| Crystal | Space group | Theory | Remark | Magnetic moment [μ_B/atom] |
|---|---|---|---|---|
| TiSnF₆ | Fm3̄m | r2SCAN | - | 0.00 |
| KSbO₃ (potassium metaantimonate) | Pm3̄m | r2SCAN+rVV10 | - | 0.00 |
| SrRuH₈ | I4₁/acd | r2SCAN | - | 0.00 |
| HoBeSi | P4/nmm | r2SCAN | 4f moments left out | 0.19 |
| CuBF₄ (copper(I) tetrafluoroborate) | I4̄ | r2SCAN | - | 0.00 |
| RbAgTe | P1̄ | r2SCAN+rVV10 | - | 0.00 |
| Ni₃SnAs | Pnma | r2SCAN | - | 0.00 |
| LaF3 | P63/mmc | r2SCAN+D4 | - | 0.00 |
| Sr₈Ca₇CrO₁₆ | P1̄ | r2SCAN0 | - | 0.12 |
| AlSe (aluminum monoselenide) | P6₃/mmc | r2SCAN+rVV10 | - | 0.00 |
| BaLaTi₂N₄ | P4/nmm | r2SCAN | - | 0.00 |
| PbBe₃O₄ | Ama2 | r2SCAN | - | 0.00 |
| K3SiS3 | C2/m | HSE06 | - | 0.00 |
| α-bismuth oxide | P2₁/c | PBEsol | - | 0.00 |
| CaNd₆N₇ | R3̄ | r2SCAN | 4f moments left out; the magnetic order is undecided | 0.03 |
| CaLaN₃ | Cm | r2SCAN | - | 0.00 |